Computed values

At the learned potential, on a structure that it relaxed and DFT didn't level, a (110)-oriented surface of Fe₈Mn₃Si₅ [Pm3̄m] (slab: large) shows an adsorption energy of COOH predicted by a machine-learned interatomic potential on its own optimized structure, with no DFT optimization of -1.43 eV, an adsorption energy of HCOO predicted by a machine-learned interatomic potential on its own optimized structure, with no DFT optimization of -1.71 eV and an E_ads(COOH) − E_ads(HCOO) (MLIP energies, MLIP-relaxed geometry, no DFT relaxation) of 0.28 eV.